an O vacancy near the interface of amorphous Al2O3 on amorphous SiO2, 2.1 Å into the amorphous Al2O3 from interface 1, at a site bonded to 3 Al; TASK (remark: one site in one model; a metastable level in HSE06; the same calculation in HSE06 missed its lab check); transition level above valence band of amorphous Al2O3 (+1/0): 2.82 eV